DFT results

Formula, Space group, Case, Method, Remark, Result
PdAl, Pm-3m, on the lattice of PdCu, r2SCAN+rVV10, -, DOS within ~0.2 eV of EF 0.282 states/eV per atom; mean Fermi speed 10.68 10⁵ m/s; directionally averaged bare plasma frequency 8.573 eV; orientation-averaged ρλ product 7.710 10⁻¹⁶ Ω m²
FeCo2AlC, P4/mmm, -2% biaxial strain in the (100) plane, HSE, -, DOS within ~0.2 eV of EF 0.071 states/eV per atom; spin polarization near the Fermi level 32.25 %; maximum local spin moment 2.546 μB
CoCuAu8, Cmmm, -, HSE, not the ground state; doubtful, DOS within ~0.2 eV of EF 0.238 states/eV per atom
Ba2Pb2As2O, I4/mmm, on the lattice of Ba2Ca2As2O, LAK, -, DOS within ~0.2 eV of EF 0.081 states/eV per atom
MnIn, P6/mmm, -, AM05, -, DOS within ~0.2 eV of EF 1.057 states/eV per atom; spin polarization near the Fermi level -54.10 %; maximum local spin moment 2.795 μB
ZnTaN2, P4/mmm, -, GGA-PBEsol, -, DOS within ~0.2 eV of EF 0.202 states/eV per atom; mean Fermi speed 8.242 10⁵ m/s; G_VRH 129.4 GPa; Young's modulus E in the Hill approximation 337.7 GPa; elastic modulus C11 462.8 GPa; elastic modulus C12 207.3 GPa
Nb4InC2S, P-6m2, -, DFT-LDA, -, DOS within ~0.2 eV of EF 0.416 states/eV per atom
NbPb2CGe2, I-4m2, -, GAM, -, DOS within ~0.2 eV of EF 0.590 states/eV per atom
CaPtSi, P4/nmm, -, GAM, -, DOS within ~0.2 eV of EF 0.632 states/eV per atom
PtAgIn6, P-6m2, -, HSE12s+SOC, -, DOS within ~0.2 eV of EF 0.396 states/eV per atom
NbCu2Pt, P4/mmm, on the lattice of NbRu2Pt, AM05, -, DOS within ~0.2 eV of EF 1.476 states/eV per atom; mean Fermi speed 2.360 10⁵ m/s
Ag4Al, Immm, at 15 GPa, r²SCAN, -, DOS within ~0.2 eV of EF 0.218 states/eV per atom
LuCuAl, P6_3/mmc, -, HISS+SOC, -, DOS within ~0.2 eV of EF 0.354 states/eV per atom
MgRh2NiC, P4/mmm, -2.4% biaxial strain in the (110) plane, GGA-PBEsol, -, DOS within ~0.2 eV of EF 0.259 states/eV per atom; strain-induced change in total energy 16.62 meV per atom; half-trace of the in-plane stress tensor (compression negative) -9.352 GPa
Lu3ZrO, Pm-3m, -, OFR2, -, DOS within ~0.2 eV of EF 1.256 states/eV per atom
TaVN, P-3m1, -, LAK, -, DOS within ~0.2 eV of EF 0.610 states/eV per atom
Ti2Ru3Al, P4/mmm, "+3.6% biaxial strain in the (001) plane, other dimensions held", r2SCAN+SOC, doubtful, DOS within ~0.2 eV of EF 0.476 states/eV per atom
Ir3In, Pm-3m, on the lattice of Pt3In, SG4, -, DOS within ~0.2 eV of EF 1.095 states/eV per atom
Sn2C, I-4m2, -, GGA-PBEsol, -, DOS within ~0.2 eV of EF 0.376 states/eV per atom; directionally averaged bare plasma frequency 4.140 eV; basal-plane Drude plasma energy ħω_p 4.371 eV; free-carrier plasma energy in the c direction 3.635 eV; orientation-averaged ρλ product 19.25 10⁻¹⁶ Ω m²; ab-plane ρ × λ 20.01 10⁻¹⁶ Ω m²
AlB2-type zirconium diboride, -, "-2.4% uniaxial strain along [1-100], other dimensions held", AM05, -, DOS within ~0.2 eV of EF 0.096 states/eV per atom
CaNiCN, P4/nmm, -, vdW-DF3-opt2, -, DOS within ~0.2 eV of EF 0.329 states/eV per atom
Ti4CuGaC2, P-6m2, -, optB86b-vdW, -, DOS within ~0.2 eV of EF 0.721 states/eV per atom
Zr4GaSiC2, P-6m2, -, GGA-PBEsol, -, DOS within ~0.2 eV of EF 0.349 states/eV per atom; G_VRH 98.28 GPa; Young's modulus E in the Hill approximation 241.5 GPa; elastic modulus C11 277.1 GPa; elastic modulus C12 79.91 GPa; elastic modulus C13 90.98 GPa
TiRu2P2, I4/mmm, on the lattice of ScRu2P2, rSCAN, -, DOS within ~0.2 eV of EF 0.550 states/eV per atom
lutetium nickel borocarbide, I4/mmm, +0.5% uniaxial strain along [001], SCAN, -, "DOS within ~0.2 eV of EF 0.493 states/eV per atom; strain-induced change in total energy 0.267 meV per atom; uniaxial stress (+ tensile, − compressive) 1.572 GPa"
Li3Zn, P6_3/mmc, -, r²SCAN, -, DOS within ~0.2 eV of EF 0.365 states/eV per atom
Ti3Sn, Pm-3m, +1.6% biaxial strain in the (001) plane, GGA-PBEsol, -, DOS within ~0.2 eV of EF 1.432 states/eV per atom; mean Fermi speed 2.006 10⁵ m/s; strain-induced change in total energy 0.797 meV per atom; half-trace of the in-plane stress tensor (compression negative) 0.338 GPa
ScInC, R-3m, -, WC, "doubtful: the cells may differ in a second way, such as a distortion that only some of them made, so their differences needn't come from the stated change", DOS within ~0.2 eV of EF 0.315 states/eV per atom
MgSi, P2_1/m, -, r²SCAN, -, DOS within ~0.2 eV of EF 0.190 states/eV per atom; mean Fermi speed 7.162 10⁵ m/s; directionally averaged bare plasma frequency 3.900 eV; orientation-averaged ρλ product 26.54 10⁻¹⁶ Ω m²
Sr2FeO2F2, I4/mmm, -, r2SCAN+rVV10, -, DOS within ~0.2 eV of EF 0.103 states/eV per atom; spin polarization near the Fermi level -48.56 %; maximum local spin moment 3.340 μB
Ta3Ir, Pm-3n, -, r²SCAN, -, DOS within ~0.2 eV of EF 0.354 states/eV per atom
Cu2ZnPbTe4, I-42m, -, DFT-LDA, -, DOS within ~0.2 eV of EF 0.317 states/eV per atom